BaMnCm$_2$S$_5$ in I4/mcm / r²SCAN / m$_h$* (ab plane) 2.4 m_0 / hole mass parallel to the c-axis 1.8 m_0
Cs3Pr2PmSe6 in C2/m / r2SCAN+rVV10 / hole eff. mass (a direction) 0.61 m_0 / effective hole mass parallel to b 0.61 m_0 / hole effective mass m$_h$* normal to the (001) plane 3.5 m_0
BaMg$_2$Sb$_2$ (barium magnesium antimonide) in P$\bar{3}$m1 / r2SCAN+rVV10 / m$_h$* (ab plane) 0.42 m_0 / hole mass parallel to the c-axis 0.66 m_0
ScPSe2S2 in P-1 / r2SCAN+rVV10 / hole effective mass at 2° from the b axis 0.69 m_0 / [10$\bar{1}$] hole mass 2.3 m_0 / effective mass of holes at an angle of 15° to [101] 7.9 m_0
C$_{17}$H$_{15}$N$_3$ in P$\bar{1}$ / r2SCAN+rVV10 / m$_h$ at 12° to [100] 12 m_0 / m$_h$* (12° from c) 20 m_0 / hole effective mass at 13° from the normal to the ac plane 25 m_0
Cs2RaBr4 in I-42d / r2SCAN+rVV10 / m$_h$* (ab plane) 11 m_0 / hole mass parallel to the c-axis 1.7 m_0
AsCs$_5$P$_4$Se$_{12}$ in P4$_2$/m / r2SCAN+rVV10 / m$_h$* (ab plane) 5.5 m_0 / hole mass parallel to the c-axis 0.87 m_0
Sr$_2$CoScO$_5$ (strontium cobalt scandium oxide) in P2$_1$ / r2SCAN+U / effective mass of holes at 11° to the bc-plane normal 6.4 m_0 / m$_h$* (11° from c) 11 m_0 / effective hole mass parallel to b 20 m_0